Simulation summary

At the optB88-vdW level, BaTeF₆ (#43) (+2% [010] uniaxial strain, lateral dimensions fixed) (remark: doubtful) shows a conduction-band effective mass of 3.87 m_0.

At the r²SCAN+D3(BJ) level, ordered InP₀.₇₅As₀.₂₅ (#8) shows a conduction-band effective mass of 0.06 m_0.

At the PBEsol level, alpha-NaAlO2 (R-3m) (+1% uniaxial strain along [1-100], other dimensions held) shows a conduction-band effective mass of 0.39 m_0.

According to PBE+D3(BJ), ordered Mo₀.₇₅W₀.₂₅S₂ (#44) (uniaxial [100] strain of +1%) (remark: doubtful) has a conduction-band effective mass of 0.59 m_0.

According to r²SCAN, Ba₂CaTi₃O₉ (#65) (strained +1.2% in shear between [001] and [100]) (remark: doubtful: the result may have an error that comes from the set-up or the analysis) has a conduction-band effective mass of 0.62 m_0.

At the PBE+D3(BJ) level, ordered Hf₀.₅Ti₀.₅S₂ (#164) (uniaxial [0001] strain of +2.4%) (remark: doubtful: the gap is so narrow that the bands may be inverted) shows a conduction-band effective mass of 0.66 m_0.

According to PBEsol, ordered SnHf₀.₅Zr₀.₅O₃ (#160) has a conduction-band effective mass of 0.39 m_0.

According to BLYP, ordered Sr₀.₅Ca₀.₅TiO₃ (#121) (-3.6% biaxial strain in (001), no Poisson relaxation) (remark: doubtful) has a conduction-band effective mass of 0.89 m_0.